Simulation summary

Within r2SCAN ΔSCF on r2SCAN+rVV10 geometries, a surface N atom (bonded to H and 2 Si; level with the adsorbate-free surface's top heavy atom) beside reacted HCl (split into Cl (on Si) and H (on N)) on bare β-Si3N4(10-10) (coverage 0.76 per nm²) (remark: its lab check passed, but had no case like this; other products may be lower) is found to have a N 1s BE (vs. E$_{vac}$ of the adsorbate-free surface, one-point calibration to experiment) of 403.38 eV, an E$_{B}$(N 1s) − E$_{B}$(substrate N 1s) of -0.13 eV, an initial-state contribution to the substrate-referenced nitrogen 1s binding-energy shift of -0.60 eV and a relaxation contribution to the N 1s chemical shift with respect to the substrate peak of 0.47 eV.